Calculated properties

Formula	Symmetry	System	Functional	Remark	Surface energy [J/m²]
Sb4SeTe5 (100) surface	Imm2	d_slab = 8.7 Å	r2SCAN+D4	doubtful: it includes the strain energy of another functional's geometry	0.2